{"compound": "AgInLa₆Zn₄", "space_group": "I4/mmm", "system": "uniaxial [001] strain of +2.4%", "method": "HSE12", "theoretical band gap [eV]": 0.00}
{"compound": "Ga₂TaV", "space_group": "Amm2", "system": "(001) plane strained biaxially by +1.6%", "method": "HSE06", "remark": "without LO-TO splitting", "top optical phonon [cm-1]": 304}
{"compound": "Cd₃Se₂Te₃Zn₂", "space_group": "R3m", "system": "(0001) plane strained biaxially by -0.75%", "method": "HSE06", "theoretical smallest direct gap [eV]": 1.184, "energy relative to the unstrained cell [meV/atom]": 0.939, "mean in-plane stress, positive in tension [GPa]": -0.670}
{"compound": "Cd₂Pb₂SSe₃", "space_group": "Pm", "method": "rev-vdW-DF2", "transverse speed of sound in a polycrystal [km/s]": 1.820, "elastic Debye temperature [K]": 204.3}
{"compound": "CeFeGe₃", "space_group": "I4mm", "system": "uniaxial [001] strain of +2%, laterally clamped", "measured": "unstrained CeFeGe3 (BaNiSn3 type, I4mm): band gap 0 eV (a metal, no gap)", "method": "EV93", "theoretical band gap [eV]": 0.00}
{"compound": "F₆SrZn₂", "space_group": "P3̄1m", "system": "uniaxial [11̄00] strain of +2%, laterally clamped", "method": "PET-MAD-S 1.6 (machine-learned potential)", "energy relative to the unstrained cell [meV/atom]": 2.048, "uniaxial stress, positive in tension [GPa]": 2.260}
{"compound": "Ag₂GaInO₄", "space_group": "P3̄m1", "method": "WC", "remark": "doubtful: it includes the strain energy of another functional's geometry", "energy of formation [eV/atom]": -1.14}
{"compound": "AuCuV₂", "space_group": "P4/mmm", "method": "r2SCAN+SOC", "volume [Å³/atom]": 13.7}